Computed values

crystal, symmetry, system, method, e²qQ/h for ⁶⁹Ga [MHz], site spin magnetisation (Voronoi-cell integration) [electrons]
wurtzite GaN, P6₃mc, "N-Fe pair (Nᵢ–Fe_Ga), charge 0, spin 2, about Cs symmetry, nucleus: Ga with 4 N at 1.93 to 1.96 Å, 3.18 Å from the atom with the most spin, mean of 2 alike", DD-PBE0 on HSE06 geometries, -4.56, 0.007